GGA-PBE predicts that GeN<sub>2</sub>Sn (space group P2<sub>1</sub>/c) (remark: doubtful) has a mean electron mass of 0.56 m_e.
GGA-PBEsol gives ilmenite-type LN (space group R-3) (biaxially strained by +2.4% in the (10-10) plane) (remark: doubtful) a mean electron mass of 1.83 m_e.
LDA gives Al1 Ga1 In2 S6 (space group P6̄m2) (remark: doubtful: the gap is so narrow that the bands may be inverted) a mean electron mass of 0.07 m_e.
LDA predicts that rutile zinc difluoride (biaxially strained by +1.6% in the (001) plane) has a mean electron mass of 0.43 m_e.
LDA predicts that Br<sub>3</sub>ClNa<sub>4</sub> (space group Pm-3m) (biaxially strained by +2% in the (001) plane) has a mean electron mass of 0.31 m_e.
GGA-PBEsol predicts that Br<sub>6</sub>Cs<sub>2</sub>GeSn (space group P4/m) (biaxially strained by +0.8% in the (100) plane) (remark: doubtful: the gap is so narrow that the bands may be inverted) has a mean electron mass of 0.07 m_e.
PBEsol+D3(BJ) predicts that AlB3N4 (space group Imm2) (at 3 GPa) has a mean electron mass of 0.49 m_e.
GGA-PBE predicts that Cu<sub>3</sub>In<sub>2</sub>O<sub>6</sub>Sc (space group C2/m) has a mean electron mass of 0.59 m_e.
TPSS predicts that Bi<sub>2</sub>O<sub>6</sub>PbTi (space group Pmm2) has a mean electron mass of 0.55 m_e.
PW91 predicts that Si2CO6 (space group C222) has a mean electron mass of 0.55 m_e.
LDA gives ZnCdGaAl3O8 (space group R3m) (+1.5% biaxial strain in the (0001) plane) a mean electron mass of 0.29 m_e.
GGA-PBEsol predicts that Sc2GaAlO6 (space group R3) has a mean electron mass of 2.34 m_e.
r²SCAN gives KO<sub>2</sub>Sc (space group I4<sub>1</sub>/amd) a mean electron mass of 0.84 m_e.
GGA-PBEsol gives Be<sub>2</sub>Cd<sub>2</sub>Se<sub>3</sub>Te (space group P3m1) a mean electron mass of 0.13 m_e.
r²SCAN gives Ga<sub>5</sub>N<sub>6</sub>Y (space group P-3m1) a mean electron mass of 0.28 m_e.
RPBE gives HfO<sub>8</sub>Zr<sub>3</sub> (space group P-42m) (biaxially strained by -3% in the (110) plane) (remark: doubtful) a mean electron mass of 1.36 m_e.
vdW-DF-cx predicts that Ga<sub>3</sub>NP<sub>2</sub> (space group Cmc2<sub>1</sub>) (uniaxial strain ε = +2.4% along [001]) has a mean electron mass of 0.11 m_e.
GGA-PBE predicts that a sheet of diindium tritelluride (lattice fixed to that of Sb<sub>2</sub>Te<sub>3</sub>) has a mean electron mass of 0.17 m_e.
GGA-PBE predicts that InGaO3 (space group R-3) has a mean electron mass of 0.17 m_e.
mBJ gives CaLaScO4 (space group I4mm) a mean electron mass of 2.80 m_e.
r²SCAN predicts that Al<sub>3</sub>N<sub>4</sub>Sc (space group Cm) (remark: doubtful) has a mean electron mass of 0.35 m_e.
GGA-PBEsol gives AlLa<sub>2</sub>O<sub>6</sub>Sc (space group R-3) (+2% equibiaxial strain in (0001), other strain components zero) (remark: doubtful) a mean electron mass of 2.25 m_e.
LDA gives cubic strontium zirconium oxide (space group Pm-3m) (under 7.5 GPa) a mean electron mass of 0.46 m_e.
GLLB-SC gives CdSeTeZn (space group Pmm2) (uniaxial strain ε = -1% along [010]) a mean electron mass of 0.10 m_e.